Formula & Functional & Remark & Segregation energy relative to the same defect in bulk IrAl (negative = favourable) [eV] \\
\hline
diffusion of the pair of substitutional Cu and a vacancy on Al sites along the Σ5 (310)[001] symmetric tilt grain boundary in CsCl-type IrAl & PBEsol & not checked against measurements & 0.43 \\